DFT results

Task: estimate the vdW-DF-C09 result for epsilon-Ag3Sn (space group Pmmn) (-1% biaxial strain in the (100) plane).
Answer: density of states within about 0.2 eV of the Fermi level 0.275 states/eV per atom

Task: estimate the HSE result for AgFeSnSe4 (space group Imma) (+2% biaxial strain in the (001) plane, other dimensions held) (remark: doubtful).
Answer: calculated band gap 0.34 eV

Q: What does r²SCAN give for copper tin telluride (Cu₂SnTe₃) (space group #9) (-3% uniaxial deformation along [001], cell otherwise fixed)?
A: The mean distance to the nearest neighbour is 2.580 Å, the shortest distance from Te to its first shell of neighbours is 2.535 Å and the longest distance from Te to its first shell of neighbours is 2.846 Å.

Task: estimate the GGA-PBEsol result for the Fe-Pt compound Fe₂Pt (space group #164) (under 20 GPa).
Answer: lattice constant a 4.066 Å, lattice constant c 5.003 Å, density 14.22 g/cm³ and mean distance to the nearest neighbour 2.454 Å